crystal, symmetry, case, functional, remark, log₁₀[Φ/(atoms m⁻¹ s⁻¹)] at 100 °C, log₁₀[Φ/(atoms m⁻¹ s⁻¹)] at 400 °C, log₁₀[Φ/(atoms m⁻¹ s⁻¹)] at 800 °C
NbC, Fm-3m, "H interstitial migration, no tunneling, under 1 bar of H2, as if the solution stayed dilute and no compound formed", PBEsol + harmonic transition-state theory on rescaled r²SCAN geometries and vibrations, "not checked against measurements; the defect's cell may have distorted, which slightly raises its energy; the barrier differs much at the rougher settings that chose the path", -10.6, 2.8, 9.2
Ir, Fm-3m, "O interstitial migration, under 1 bar each of H2O and H2, as if the solution stayed dilute and no compound formed", RPBE + harmonic transition-state theory on rescaled r²SCAN geometries and vibrations, the same calculation in r2SCAN missed its lab check on diffusivities, -74.2, -32.0, -12.3
Cu, Fm-3m, "I interstitial migration, at rest I takes a site of Cu and pushes that atom out, under 1 bar each of HI and H2, as if the solution stayed dilute and no compound formed", r²SCAN+rVV10 + harmonic transition-state theory on rescaled r²SCAN geometries and vibrations, "not checked against measurements; the small cell strains the interstitial, raising its energy; the small cell strains the saddle, raising its energy", -83.5, -38.5, -17.5
Al3Sc, Pm-3m, "N migration by the interstitial mechanism, under 1 bar of N2, as if the solution stayed dilute and no compound formed", r²SCAN + harmonic transition-state theory, "not checked against measurements; beyond the dilute limit, so only a formal value", 12.1, 14.7, 16.0